DFT results

Cs₃FeO₄ (I4/mmm) by PET-OMat-S (machine-learned potential) → volume 24.2 Å³ per atom
Mg₆Rh₈ZnCd (Cmmm), in the unit cell of Mg₆Pt₈ZnCd by optPBE-vdW → density of states within about 0.4 eV of the Fermi level 0.930 states/eV per atom
SrCaFeN₂ (C2/m) by HSE (remark: not the ground state) → net magnetic moment 0.40 μB per atom
CaMnF₆ (R-3) by WC → net magnetic moment 0.38 μB per atom
Hg₄Zn₂S₃Te₃ (P3m1) by GGA-PBEsol → lowest optical phonon at the zone centre (negative if imaginary) 13.84 cm⁻¹
GdVO₄ (I4₁/amd), biaxially strained by +1.5% in the (100) plane, cell otherwise fixed by GGA-PBEsol → mean electron effective mass 1.06 electron masses
Cu2GeS2Te (Imm2) by r2SCAN+D3(BJ) → calculated band gap 0.33 eV
VFePd₄ (Cmmm) by r²SCAN (remark: doubtful) → density of states within about 0.4 eV of the Fermi level 0.646 states/eV per atom, largest spin moment on one atom 3.200 μB
Cu₂InGaTe₄ (Pmm2) by r²SCAN → energy relative to the I-42m order 2.821 meV/atom
Hg2MgO3 (Cmc21) by SevenNet-l3i5 (machine-learned potential) → bulk modulus 87 GPa
Ta₃TiC₄ (Pm-3m) by GGA-PBEsol → formation energy -0.79 eV per atom
Rb₂MgCdF₆ (Fm-3m) by GGA-PBEsol → formation energy -2.86 eV per atom